Calculated properties

## bare β-Si3N4(10-10), surface N atom (bonded to H and 2 Si; 0.1 Å below the adsorbate-free surface's top heavy atom) beside reacted HF (split into F (on Si) and H (on N)), coverage 0.76 per nm²
r²SCAN ΔSCF on r²SCAN+rVV10 geometries results
remark: its lab check passed, but had no case like this; other products may be lower
core-level N 1s binding energy (from the vacuum level of the adsorbate-free surface, calibrated to one measured line): 403.40 eV
core-level N 1s binding-energy shift (relative to the substrate's own line): -0.11 eV
initial-state part of the N 1s shift (relative to the substrate's own line): -0.60 eV
final-state (screening) part of the N 1s shift (relative to the substrate's own line): 0.49 eV